Calculated properties

We ran WC on the point defect Ti_Ca in 6R-calcium disilicide (R-3m, #166) (1 in 8) and found that its near-Fermi-level density of states (DOS, window half-width ≈ 0.4 eV) is 0.281 states/eV per atom, its spin polarization near the Fermi level is 20.47 %, its total spin magnetic moment of the cell is 1.346 μ_B and its largest on-site spin moment is 1.004 μ_B.

When La2TiMoN4 (P-6m2, #187) is calculated with DFT (PBEsol), the near-Fermi-level density of states (DOS, window half-width ≈ 0.4 eV) is 0.254 states/eV per atom.

When B substituting for C (next to 1 Hf, 2 Nb and 3 Ta) in Hf2Ta2NbC5 (C2/m) (1 in 15) is calculated with r2SCAN meta-GGA, the near-Fermi-level density of states (DOS, window half-width ≈ 0.4 eV) is 0.271 states/eV per atom.

When the point defect Co_Fe in C15 HfFe2 (Fd-3m, #227) (1 in 16) is calculated with DFT (PBE), the near-Fermi-level density of states (DOS, window half-width ≈ 0.4 eV) is 0.829 states/eV per atom, the spin polarization near the Fermi level is -15.11 %, the total spin magnetic moment of the cell is 25.69 μ_B and the largest on-site spin moment is 1.941 μ_B.

Experiment gives V (Im-3m) a plasma energy of 5.2 eV. When vanadium (Im-3m, #229) is calculated with r2SCAN meta-GGA, the near-Fermi-level density of states (DOS, window half-width ≈ 0.4 eV) is 1.513 states/eV per atom, the directionally averaged bare plasma frequency is 8.423 eV and the mean ρ0 × λ over crystal directions is 3.449 10⁻¹⁶ Ω m².

We ran rev-vdW-DF2 on Zr3CN2 (Immm, #71) and found that its near-Fermi-level density of states (DOS, window half-width ≈ 0.4 eV) is 0.283 states/eV per atom.

We ran DFT (PBE) on a neutral Al vacancy (site 2 of 3) in TiTaAgAl3 (Amm2) (36-atom cell) and found that its near-Fermi-level density of states (DOS, window half-width ≈ 0.4 eV) is 0.548 states/eV per atom.

We ran DFT (PBEsol) on the neutral point defect Ti_W (next to 4 Nb, 6 Si and 2 W) in TiW2NbSi4 (Pmm2, #25) (32-atom cell) and found that its near-Fermi-level density of states (DOS, window half-width ≈ 0.4 eV) is 0.452 states/eV per atom.